crystal	symmetry	system	functional	result
Rb3YBr6	R-3	-	r2SCAN meta-GGA	density 3.320 g/cm³; mean distance to the nearest neighbour 2.990 Å; lattice constant a 8.547 Å; lattice constant c 19.56 Å; mean distance from the Y site to its 6 nearest neighbours 2.802 Å
Pb2Ge3	Imma	-	HISS+SOC	calculated band gap 0.00 eV
Sr3SiCl2	Immm	-	HISS	volume 31.5 Å³/atom
CdPb4SSe4	I-4m2	fixed CdHg4SSe4 cell	HSE06 hybrid DFT	calculated band gap 0.26 eV
AgAl6IrNi2Pt2	I4mm	-	PET-OMat-S (machine-learned potential)	volume 13.9 Å³/atom
FO3SeY	P21/m	uniaxially strained by -0.75% along [100]	GW (G0W0@r2SCAN)	calculated band gap 6.65 eV
AsCaMg2P	P3m1	-	TASK	electron effective mass 0.44 m_e
CoIn2NiSb2	R3m	(10-10)-plane biaxial strain: +1%	DFT (PBEsol)	density of states within about 0.2 eV of the Fermi level 0.371 states/eV per atom; energy relative to the unstrained cell 1.868 meV/atom; mean in-plane stress, positive in tension 1.517 GPa